DFT results

DFT (PBEsol) gives intermetallic BaNiGa<sub>3</sub> (I4mm, #107) a volume per atom of 20.1 A^3/atom. HSE03 predicts that Mg<sub>2</sub>NiBr<sub>6</sub> (magnesium nickel bromide) (C2/m, #12) has a largest single-site spin moment (m<sub>max</sub>) of 1.643 μB. PBEsol+SOC gives a (10-10) slab of intermetallic TaMoFe<sub>4</sub> (P-3m1, #164) (slab thickness = 4.0 Å) a work function Φ of 4.42 eV. MACE-MPA-0+D3(BJ) (machine-learned potential) gives the neutral point defect Ga<sub>In</sub> (next to 3 As and 1 Sb) in In<sub>2</sub>Ga<sub>3</sub>AsSb<sub>4</sub> (Cm, #8) (30-atom supercell, referenced to the pure elements) an E<sub>f</sub> of -0.03 eV. DFT (r2SCAN) predicts that Ge<sub>9</sub>C (R3m, #160) has a density of states N(E) averaged over approximately E<sub>F</sub> ± 0.4 eV of 0.069 states/eV per atom. hybrid DFT (HSE06) predicts that Hf2NbSb (P4/mmm) has an incompressibility of 136 GPa. WC gives intermetallic HfAuIn (F-43m, #216) a computed largest energy gap near the Fermi level of 0.323 eV and a computed HOMO-LUMO gap of 0.323 eV. DFT-LDA gives a (100) slab of intermetallic Ti<sub>2</sub>Pd<sub>2</sub>In (P4/mbm, #127) (slab thickness = 11.0 Å) a work function Φ of 3.81 eV. hybrid DFT (HSE06) gives a (110) slab of Sc<sub>4</sub>Ni<sub>2</sub>GaGe<sub>4</sub> (scandium nickel gallium germanide) (C2/m, #12) (slab thickness = 11.4 Å) a work function Φ of 3.36 eV. r2SCAN+SOC gives Sr<sub>4</sub>Pd<sub>6</sub>Zn<sub>2</sub>Al<sub>7</sub>Ga (I-42m, #121) a density of states N(E) averaged over approximately E<sub>F</sub> ± 0.4 eV of 0.510 states/eV per atom. PET-MAD-S 1.6 (machine-learned potential) predicts that MgPb<sub>3</sub>SnS<sub>5</sub> (magnesium lead tin sulfide) (R3m, #160) has a volume per atom of 24.5 A^3/atom. DFT (r2SCAN) gives La substituting for Sr in SrPt2In2 (P21/m) (12.5% La) a density of states N(E) averaged over approximately E<sub>F</sub> ± 0.4 eV of 0.466 states/eV per atom. HISS predicts that the point defect Ni<sub>Si</sub> in Sc<sub>4</sub>SiTe<sub>3</sub> (I4/mmm, #139) (1 of 4 replaced) has a density of states N(E) averaged over approximately E<sub>F</sub> ± 0.4 eV of 0.313 states/eV per atom. SevenNet-0 (machine-learned potential) predicts that a (010) slab of NaO<sub>2</sub>Cl (C2/c, #15) (slab thickness = 12.9 Å) has an E<sub>surf</sub> of 0.19 J/m2. hybrid DFT (HSE06) gives the neutral point defect Ca<sub>Y</sub> in SrCa<sub>2</sub>YSe<sub>4</sub> (strontium calcium yttrium selenide) (P2/m, #10) (simulation box of 32 atoms) a density of states N(E) averaged over approximately E<sub>F</sub> ± 0.4 eV of 0.210 states/eV per atom. hybrid DFT (HSE06) gives a (010) slab of MgPd<sub>3</sub>P (magnesium palladium phosphide) (about 8 Å thick, orientation given in the ordered crystal's axes, with mercury in place of the outermost magnesium) a density of states N(E) averaged over approximately E<sub>F</sub> ± 0.2 eV of 0.401 states/eV per atom. PET-OMAD-S (machine-learned potential) gives Hf2ReS3Se2Te (Cm, No. 8) (remark: doubtful: it includes the strain energy of another functional's geometry) a formation energy per atom of -0.96 eV per atom. vdW-DF2 gives the point defect Co<sub>Pd</sub> in NbPdSi (niobium palladium silicide) (Pnma, #62) (1 of 8 replaced) (remark: doubtful: it includes the strain energy of another functional's geometry) a ΔE<sub>sub</sub> of -0.14 eV. evGW0@r2SCAN predicts that a neutral Pb vacancy (site 1 of 2) in Pb3SnS4 (Pmn21) (32-atom cell) has a computed largest energy gap near the Fermi level of 0.524 eV and a computed HOMO-LUMO gap of 0.524 eV. DFT (PBEsol) predicts that the point defect In<sub>Si</sub> (site 2 of 2) in palladium silicide (P31m, #157) (1 of 9 replaced) has a ΔE<sub>sub</sub> of 0.81 eV. hybrid DFT (HSE06) gives a (100) slab of LaIrRhSnP (P4/nmm, #129) (slab thickness = 8.2 Å) (remark: doubtful: it includes the strain energy of another functional's geometry) an E<sub>surf</sub> of 1.09 J/m2. DFT (r2SCAN) gives the neutral point defect V<sub>P</sub> (site 4 of 4) in In<sub>4</sub>P<sub>2</sub>AsSb (Pm, #6) (32-atom supercell, referenced to the pure elements) an E<sub>f</sub> of 2.46 eV. SevenNet-l3i5 (machine-learned potential) gives the neutral point defect F<sub>i</sub> in BeCu<sub>2</sub>GeTe<sub>4</sub> (I-4, #82) (40-atom supercell, referenced to the pure elements) an E<sub>f</sub> of -2.51 eV. DFT (r2SCAN) gives a (10-10) slab of intermetallic Sr<sub>2</sub>Zn<sub>6</sub>Ga<sub>3</sub> (P-62m, #189) (slab thickness = 13.3 Å) a mean distance to the closest neighbouring atom of 2.657 Å, a vertical distance between the film's topmost and bottommost nuclei of 11.68 Å and a smallest interatomic separation of 2.502 Å.